## CuNi2O3 [C2/m], -2.4% uniaxial strain along [001]
DFT (PBEsol) results
magnetic moment: 0.1 μB per atom

## orthorhombic SnSiO4 [Pmmm]
HSE06@PBE results
theoretical E_g^dir: 3.284 eV

## cubic SrTiO3 (STO) [Pm-3m], at 20 GPa
hybrid DFT (HSE06) results
theoretical E_g^dir: 3.776 eV
measured: SrTiO3 (Pm-3m) at ambient pressure: smallest direct gap = 3.74 eV (photoelectrolysis quantum efficiency)

## trigonal WSiC2 [P3m1], ordering with P3m1 symmetry, 25% of pairs unlike
SevenNet-l3i5 (machine-learned potential) results
ΔH_f: 0.2 eV/atom

## SrPbTi2S6 [P4/mmm]
DFT (PBEsol) results
cell volume per atom: 21 Å³ per atom

## orthorhombic TlTiOSe [Pmm2]
DFT (PBEsol) results
electronic DOS in a window of about ±0.2 eV centered on the Fermi energy: 0.557 states/eV per atom
average electron speed at the Fermi level: 3.112 10⁵ m/s
spin polarization ratio near the Fermi energy: 15.55 %
maximum site-projected spin moment: 0.149 μB

## orthorhombic CsCu2Br3 [Cmcm]
DFT (PBE) results
average electron effective mass: 0.33 m_e

## tetragonal SrPbTi2O6 [I4mm], uniaxially strained by -1.5% along [001]
MACE-MPA-0 (machine-learned potential) results
cell volume per atom: 13 Å³ per atom

## LaTaN2O [Fmmm], +2% uniaxial strain along [010]
DFT (PBEsol) results
cell volume per atom: 13 Å³ per atom

## tetragonal CsBrF [I4/mmm]
DFT (PBEsol) results
cell length a: 4.279 Å
c: 19.60 Å
theoretical density: 4.291 g/cm³
mean nearest-neighbour (NN) spacing: 2.570 Å

## MgGeN2 [P3m1], +0.5% biaxial strain in the (0001) plane
DFT (PBE) results
cell volume per atom: 12 Å³ per atom

## monoclinic MgZnAs2O7 [C2], ordering with C2 symmetry, 100% of pairs unlike
DFT (PBEsol) results
remark: doubtful: the cell's symmetry or starting geometry may have kept it from a lower structure
cell volume per atom: 12 Å³ per atom

## rhombohedral PdAu [R-3m]
AM05 results
cell volume per atom: 16 Å³ per atom

## ZrSnSSe3, sheet, +3.6% uniaxial strain along a shortest lattice vector
MACE-MPA-0 (machine-learned potential) results
total energy per atom referenced to zero strain: 8.494 meV/atom
σ_2D (uniaxial, tensile positive): 1.708 N/m

## tetragonal Ba2ZrTiO6 [P4/mmm], +2% strain along [001], no Poisson relaxation
DFT (PBE) results
total energy per atom referenced to zero strain: 4.466 meV/atom
uniaxial stress (tension positive): 5.066 GPa

## tetragonal TiGeO4 [P-4m2], at 2 GPa
DFT (PBE) results
cell length a: 3.315 Å
c: 5.497 Å
theoretical density: 5.072 g/cm³
mean nearest-neighbour (NN) spacing: 1.860 Å
min. Ge–1NN distance: 1.859 Å
first-shell Ge bond distance (max.): 1.859 Å

## Bi2FeAlO6 [R3], +2.25% shear strain between [1-100] and [0001]
DFT (PBEsol) results
magnetic moment: 0.5 μB per atom

## hexagonal TiAl (titanium aluminide) [P-6m2], -3% (0001) biaxial strain, out-of-plane dimension fixed
DFT (PBE) results
electronic DOS in a window of about ±0.2 eV centered on the Fermi energy: 1.115 states/eV per atom
average electron speed at the Fermi level: 3.147 10⁵ m/s
total energy per atom referenced to zero strain: 23.02 meV/atom
average in-plane stress (tensile positive): -8.129 GPa

## cubic Fe3Si (triiron silicide) [Fm-3m]
WC results
electronic DOS in a window of about ±0.2 eV centered on the Fermi energy: 0.903 states/eV per atom
average electron speed at the Fermi level: 1.912 10⁵ m/s
spin polarization ratio near the Fermi energy: 22.00 %
maximum site-projected spin moment: 2.418 μB
measured: ordered moment = 2.3 μB (DO3, for Fe, B site, neutron diffraction)

## orthorhombic WMo2VS8 [Pmm2], ε_biax = +1.5% in the (001) plane
PBE+D3(BJ) results
cell volume per atom: 17 Å³ per atom

## trigonal Al6PAs3Sb2 [P3m1]
DFT (PBEsol) results
electronic DOS in a window of about ±0.4 eV centered on the Fermi energy: 0.325 states/eV per atom

## tetragonal LaYAl2O6 [I-42m], ε_biax = -0.5% in the (001) plane
HSE06@PBE results
theoretical energy gap: 5.4 eV

## RuCo [Pm-3m]
BLYP results
electronic DOS in a window of about ±0.2 eV centered on the Fermi energy: 1.765 states/eV per atom
average electron speed at the Fermi level: 3.120 10⁵ m/s
spin polarization ratio near the Fermi energy: -50.83 %
maximum site-projected spin moment: 1.375 μB

## cubic Sr2TiMnO6 [Fm-3m]
MACE-MPA-0 (machine-learned potential) results
cell volume per atom: 12 Å³ per atom

## Y2ScAlN4 [Cm]
HSEsol results
theoretical energy gap: 1.5 eV

## PtRu3GeSi3 [Pm]
PET-OMat-S (machine-learned potential) results
K_0: 196 GPa

## Cu3In [P-3m1]
DFT (PBEsol) results
remark: doubtful
electronic DOS in a window of about ±0.2 eV centered on the Fermi energy: 0.304 states/eV per atom

## wurtzite germanium carbide, at 1.5 GPa
DFT (PBEsol) results
volume change: -0.782 %

## trigonal ScYO3 [P3m1]
DFT (r2SCAN) results
remark: doubtful: it includes the strain energy of another functional's geometry
ΔH_f: -3.8 eV/atom

## hexagonal rhenium diboride, +2% strain along [1-100], no Poisson relaxation
DFT (r2SCAN) results
remark: without LO-TO splitting
highest optical phonon frequency at Γ: 785 cm⁻¹

## tetragonal Sn5MgO6 [P4mm], ε_biax = -0.8% in the (001) plane
r2SCAN+D3(BJ) results
directionally averaged hole effective mass (harmonic mean): 1.252 m_e
total energy per atom referenced to zero strain: 1.518 meV/atom
average in-plane stress (tensile positive): -1.597 GPa

## hexagonal MoSSe [P-6m2]
HSE06@PBE results
theoretical E_g^dir: 1.423 eV